DFT results

Formula, Symmetry, Case, Theory, Remark, Result
cubic RuTi, No. 221, "vacancy-mediated scandium diffusion, substitutional on the Ti site, paired with a Ti vacancy, chemical potentials limited by the elemental phases or spontaneous vacancy formation, competing compounds neglected", RPBE on r2SCAN geometries, the same calculation in r2SCAN missed its lab check; an upper bound; diffusion in real samples may be far faster, Ru-rich activation energy for diffusion via equilibrium vacancies 4.37 eV; Ti-rich activation energy for diffusion via equilibrium vacancies 5.85 eV
α-cristobalite SiO2(101) with 4.9 single silanols per nm², -, "band of the rock of CH3 bonded to Si (mixed with the antisymmetric Si-C stretch of CH3 bonded to Si; the 2nd highest in wavenumber of 3 such; 2 modes per cell) at the reacting site before the step O-SiMe3* + SiH2Cl2 → O-SiH2Cl* + SiMe3Cl (earlier: SiMe3(NMe2) binds at O-H and loses NMe2 as HNMe2), 1.6 nm² cell", r2SCAN+rVV10, -, assigned motion's contribution to the vibrational band 58 %
GaAl3P4, P-43m, "interstitial C, an ordered alloy", hybrid DFT (HSE06), a lower state may be missing; this method missed its lab check on levels, ZPL energy for electron capture by the +1 charge state 1.50 eV; lattice relaxation energy for electron capture by the +1 charge state 0.38 eV; mean phonon energy of the q → q − 1 electron-capture transition with q = +1 61 meV; lower bound on the Huang–Rhys factor S for electron capture in charge state +1 6.3; classical electron capture barrier ΔEb (initial charge +1) 0.82 eV; PL peak position for radiative electron capture by the +1 charge state 1.12 eV
Pca2_1 HfO2 (100) slab in vacuum (6 cation layers), -, "polar axis along c, 1×2 supercell, clean surfaces, 1 Ba substituting for Hf in the second cation layer, 1 O vacancy, both per 51 Å² supercell", r2SCAN on r2SCAN+rVV10 geometries, not checked against measurements; includes a lasting rearrangement of the host, E_sol per Ba (rocksalt BaO → monoclinic HfO2) 1.028 eV per Ba; ΔE_vac(doped) − ΔE_vac(undoped) with ΔE_vac taken as dopant-side face minus far face -0.10 eV
In-Zn-O in the amorphous phase (In:Zn at. ratio 2:1), -, "O atom (bonded to 2 In and 1 Zn; 2.89 Å from the defect) at an O vacancy holding two H (charge +2; as one H on metal and a hydroxyl; the missing O was bonded to 4 In; nearest metals In at 1.9 Å, In at 2.4 Å, In at 2.5 Å, In at 2.9 Å and Zn at 3.5 Å)", LAK on r2SCAN geometries, such values missed their lab check; a learned potential made the glass, ¹⁷O quadrupolar coupling constant C_Q 4.18 MHz
In-Ga-O in the amorphous phase (In:Ga at. ratio 1:5), -, "In atom (neighbours O at 2.05, 2.11, 2.11, 2.11 and 2.25 Å; nearest metal Ga at 2.97 Å; 2.6 Å from the defect) at interstitial H (charge +1; as a hydroxyl; nearest metals Ga at 2.5 Å, In at 2.6 Å, Ga at 2.6 Å, In at 2.6 Å and Ga at 2.7 Å)", DFT (r2SCAN), "such values missed their lab check, which had only other elements; a learned potential made the glass", ¹¹⁵In quadrupolar coupling constant C_Q 188 MHz; quadrupolar asymmetry 0.72
single Cu adatom on monolayer h-BN under 3% of biaxial tension, -, -, r2SCAN+rVV10, -, "nearest-neighbor N distance at the lowest-energy site 2.07 angstrom; Δz from the clean surface's topmost atom, at the most stable binding site 2.09 angstrom; Bader charge q in the most favorable site 0.01 e; size of the adatom's Hirshfeld spin moment at its lowest-energy binding site 0.82 Bohr magnetons"
reaction ZrBr4* + Al* → ZrBr3* + AlBr* on Al-terminated D023-ZrAl3(110), -, -, optB88-vdW//rev-vdW-DF2, this method puts whole depositions too far uphill, ΔE of reaction with adsorbates at infinite separation 0.70 eV
bilayer of GaSe-type In2SSe (S-In-In-Se from the bottom) on InSe in AbbA CbbC stacking, -, "stacking written from the bottom layer up, anion sites capitalized, lattice mismatch fully accommodated by strain", optB86b-vdW, not checked against measurements, valence-band maximum (VBM) vs. vacuum above the slab -5.767 eV; CBM energy referenced to the top-surface vacuum level -4.739 eV
N on O's site near the interface of amorphous Al2O3 on amorphous InGa3Zn2O8, -, 2.5 Å into the amorphous InGa3Zn2O8 from interface 1, hybrid DFT (HSE06), one site in one model; a metastable level; the glass itself may hold the carrier; includes a wider rearrangement of the stack; this method missed its lab check, "trap energy ET − EV for the +1/0 transition, with respect to the a-InGa3Zn2O8 valence band 2.01 eV"
zinc-blende GaP, F-43m, "Mg on Ga's site next to O on P's site, charge 0, C3v symmetry, local vibrational mode: the 2nd highest of 2, 2-fold degenerate, in a phonon gap", PBEsol at r2SCAN's lattice, "its lab check passed, but had no case like this; the cell may be too small", "harmonic vibrational frequency (64-site supercell, single k-point) 271 1/cm"
"Pb-doped InGaZnO4 (R3m, 11.1% of In sites substituted, 1.4×10²¹ cm⁻³)", -, "Ga and Zn ordered into separate layers, periodic impurities in the neutral charge state, lattice vectors from r2SCAN before doping, SOC off", LAK on r2SCAN geometries, not checked against measurements; its carriers are neither clearly free nor bound, calculated center of gravity of the majority-spin in-gap impurity band relative to the valence-band maximum 1.39 eV; calculated offset from the valence band maximum to the bottom of the majority-spin in-gap dopant band 1.02 eV; calculated energy above Ev of the top of the majority-spin impurity band in the band gap 1.47 eV; degree of filling of the spin-majority impurity band in the forbidden gap 97 %; percentage lead character of the dopant-induced in-gap band in the majority spin channel 34 %; fraction of the majority-spin in-gap impurity band localized on the nearest neighbors of Pb 51 %
hydroxylated w-ZnO(0001) with a bridging OH coverage of 5.6 nm⁻², -, "surface O atom (bonded to N of the adsorbate; 1.4 Å above the adsorbate-free surface's top heavy atom) beside reacted NF3 (split into NO (with O from the slab, on O) and 3 × F (on Zn)), 0.92 nm⁻² coverage", r2SCAN+rVV10, the slab has an unscreened polarization field; other products may be lower, O–N bond length to the adsorbate 1.17 angstrom
In-Zn-O in the amorphous phase (In:Zn at. ratio 1:5), -, "Zn atom (bonded to 4 O; 2.17 Å from the defect) at an O vacancy holding one H (charge +1; as H on metal; the missing O was bonded to 4 Zn; nearest metals Zn at 1.9 Å, Zn at 2.0 Å, Zn at 2.2 Å, Zn at 2.3 Å and Zn at 2.7 Å)", HSE06 on r2SCAN geometries, "such values missed their lab check; a learned potential made the glass; the sign means little, as η is near 1", zinc-67 quadrupolar coupling C_Q -15.2 MHz
ZrSiO4, I41/amd, "P on Si's site next to a vacancy of O, charge -3, atom: Zr with 7 O at 2.18 to 2.51 Å and 1 P at 2.40 Å, 2.4 Å from the defect", PBEsol ΔSCF on r2SCAN geometries, "such values missed their lab check, which had only other elements; less sure, as charge may have moved towards the hole", ΔBE(Zr 3d) vs. defect-free bulk -2.56 eV
Ta(CH3O)2(NH2)* + H* → Ta(CH3O)(NH2)* + CH3OH* on the N-terminated ε-TaN(10-11) surface, -, -, r2SCAN+rVV10//rev-vdW-DF2, this method puts whole depositions too far uphill, ΔE of reaction with adsorbates at infinite separation 1.52 eV
MgZnSe2, P-4m2, "P on Zn's site, an ordered alloy", DD-RSH-CAM, -, most positive stable charge state 3 e; lowest stable charge state -2 e
hexagonal aluminum nitride, No. 186, "Mg interstitial at a perfect basal screw dislocation, Burgers vector 1/3⟨11-20⟩, line along ⟨11-20⟩, core structure: shuffle set, in the middle of a six-membered ring, one defect per 12.4 Å of line", HSE06 on r2SCAN geometries, not checked against measurements, "most stable charge state at the dislocation core with the Fermi level at mid-gap 1 e; lowest-formation-energy charge state in the bulk crystal, EF at midgap 2 e; (+2/+1) transition level above the bulk valence band maximum for the defect at the dislocation core 2.30 eV; (+1/0) transition level above the bulk valence band maximum for the defect at the dislocation core 2.93 eV; (0/-1) transition level above the bulk valence band maximum for the defect at the dislocation core 4.95 eV; (-1/-2) transition level above the bulk valence band maximum for the defect at the dislocation core 5.11 eV"
"hydroxylated monoclinic HfO2(-111) surface (2.3 terminal OH/nm², 2.3 bridging OH/nm²)", -, "O atom (in Cl2OV; bonded to V, and to Hf of the surface) of the adsorbed product of the step O-H* + VOCl3 → O-VOCl2* + HCl, 0.76 nm⁻² coverage", PBEsol ΔSCF on r2SCAN+rVV10 geometries, "its lab check passed, but had no case like this; the product may have lower forms", "O 1s BE (vs. E_vac of the adsorbate-free surface, one-point calibration to experiment) 535.85 eV; O 1s CLS relative to the substrate component 0.50 eV"
a-Al2O3-coated MoS2 monolayer, -, S atom (bonded to 1 O at 1.51 Å and 3 Mo at 2.36 to 2.40 Å; 1.5 Å from the defect's centre; 1.4 Å into the monolayer MoS2 from the interface) at an O dangling bond (backed by two Al) (charge +1; 0.1 Å into the amorphous Al2O3 from the interface) in a stack, r2SCAN ΔSCF on HSE06+D3(BJ) geometries, atoms' shifts narrowly missed their lab check; one small model of the interface; includes a wider rearrangement of the stack; atoms move off their sites; the defect has rebonded away from its first site, change in the same atom's S 2p binding energy on introducing the defect 2.79 eV
Ga-Zn-O in the amorphous phase (Ga:Zn at. ratio 1:1), -, "Ga atom (bonded to 4 O; 3.04 Å from the defect) at an O vacancy holding one H (charge +1; as H on metal; the missing O was bonded to 1 Ga and 2 Zn; nearest metals Zn at 1.7 Å, Zn at 2.0 Å, Ga at 2.9 Å, Ga at 3.0 Å and Ga at 3.4 Å)", DFT (r2SCAN), such values missed their lab check; a learned potential made the glass, ⁷¹Ga C_Q 14.5 MHz; quadrupolar asymmetry 0.69
gaseous ethylene glycol, -, "O atom (bonded to H and C; O-C 1.43 Å), isolated, in vacuum", all-electron r2SCAN ΔSCF on r2SCAN+rVV10 geometries, -, O 1s CLS relative to O coordinated to 2 H in an isolated H2O molecule -0.71 eV
Cl transport along the Σ11 (113)/[1-10] symmetric tilt grain boundary in face-centred cubic Rh, -, -, DFT (r2SCAN), this method missed its lab check, "activation energy for diffusion along [1-10] (including any defect formation energy) 2.17 eV; activation energy for diffusion along [33-2] (including any defect formation energy) 2.72 eV; minimum activation energy over directions, referenced to bulk diffusion -0.56 eV; difference between grain-boundary and bulk activation energies plus segregation energy (lowest-barrier direction) -1.37 eV"
Si3H8* → SiH3SiH2SiH2* + H* step on Si-terminated Mo3Si(110) at a N(CH3)2 precoverage of 3.7 nm⁻², -, lateral cell area: 1.35 nm², optB88-vdW//rev-vdW-DF2, "not checked against measurements; the layer rearranges into a higher form than its reference, and a lower one may exist; an adsorbate has partly split; the search may have missed a lower arrangement of the layer", ΔE of reaction with adsorbates at infinite separation -0.19 eV
4H-silicon carbide, No. 186, "pair made of a gallium atom occupying a silicon lattice site and an oxygen interstitial, 4H polytype, charge 0, spin 1/2, on the quasi-cubic site of Si, about Cs symmetry, nucleus: C with 1 O at 1.35 Å and 2 Si at 1.81 Å, with the most spin", r2SCAN on HSE06 geometries, in a test radical the isotropic part was over 25% off the all-electron value, isotropic HFCC for ¹³C 131 MHz; anisotropic ¹³C HFC A_aniso (A∥ = A_iso + 2A_aniso) 69.0 MHz
hexagonal tantalum disilicide, No. 180, "N_i migration, direction of maximum diffusivity, lying in (001), in 1 bar NH3 + 1 bar H2, extrapolated from the dilute limit ignoring compound formation", RPBE + harmonic transition-state theory on rescaled r2SCAN geometries and vibrations, not checked against measurements; a lower path may have been missed, common logarithm of the permeability coefficient in atoms per metre per second at 100 °C -22.5; common logarithm of the permeability coefficient in atoms per metre per second at 400 °C -2.1; common logarithm of the permeability coefficient in atoms per metre per second at 800 °C 7.6
wurtzite-type Al0.67Sc0.33N(0001) capacitor with Ti-terminated TiN(111) electrodes at zero bias, -, "8 cation planes thick, ordered alloy with zigzag chains of the rarer cation, rock-salt TiN strained to fit the film, abrupt single-domain model, polarized from bottom to top, with one added N atom in the layer of cation plane 7 from the bottom, one per 55 Å², neutral cell, planes counted from the interface that the polarization points away from", r2SCAN+rVV10, not checked against measurements; the electrode is strained by up to 5.6%; the defect may be spread over several sites, average Bader charge of the cations in cation plane 1 2.14 e; average Bader charge of the cations in cation plane 2 2.23 e; average Bader charge of the cations in cation plane 3 2.23 e; average Bader charge of the cations in cation plane 4 2.23 e; average Bader charge of the cations in cation plane 5 2.23 e; average Bader charge of the cations in cation plane 6 2.22 e
reaction MoCp(CO)2(NO)(g) + 11/16 CH3CH2OH(g) → Mo(s) + 7/8 CpH(g) + 1/8 CH2CHCCH(g) + 11/16 CH3CHO(g) + 3/2 CO2(g) + 5/8 HCN(g) + 3/16 N2(g), -, -, RPBE//rev-vdW-DF2, "this method missed its lab check, putting depositions too far uphill", "reaction energy (electronic) -0.05 eV; free energy change of the reaction at 200 °C, 1 bar of each gas -1.75 eV; free energy change of the reaction at 300 °C, 1 bar of each gas -2.07 eV; free energy change of the reaction at 400 °C, 1 bar of each gas -2.39 eV"
the reaction SiH2I2* → SiH2I* + I* on Si-terminated C54-TiSi2(111) precovered with 15.4 F per nm², -, 1.36 nm² cell, rev-vdW-DF2, "the layer has a lower arrangement that the search missed; the surface itself rearranges; counts from the reactant's rearranged layer; the top may be too high, as its layer is in a higher form than the reactant's; may include a further rebuilding of the surface", "length of the breaking Si-I bond in the transition state 2.61 angstrom; ν_imag of the transition state (magnitude, slab frozen) 69 1/cm; net Bader charge of the adsorbate at the transition state 0.10 e; zero-point energy correction to the forward activation energy -0.02 eV"
"Al_Cd-doped wurtzite CdS (P63mc, 6.25% of Cd sites, 1.2×10²¹ cm⁻³)", -, "neutral dopants in a periodic supercell, lattice constants fixed at the undoped r2SCAN+rVV10 values, without SOC", DFT (r2SCAN), not checked against measurements; the Fermi level is uncertain, εF − εc 1.318 eV
interstitial H in amorphous InGaZnO4 of low density (5.53 g/cm³), -, 168-atom sample no. 4, HSE06 (relaxed in HSE06) + transition-state theory with r2SCAN prefactors, "a learned potential made the glass; the activation energy is too high, to judge by measurements; corrected for the glass's own relaxation", log10 of the Arrhenius prefactor of the diffusivity in cm²/s for charge +1 between 100 and 400 °C -1.3
the reaction SiH3CH3* → SiH2CH3* + H* on Si-terminated PtSi(011) (axes b < a < c) precovered with 17.7 Pt per nm², -, 1.58 nm² cell, r2SCAN+rVV10//rev-vdW-DF2, the same calculation in rev-vdW-DF2 missed its lab check on clean surfaces' barriers; an adsorbed state may be short-lived; no saddle was found on the path, maximum energy along the proposed path relative to the separately adsorbed products 1.33 eV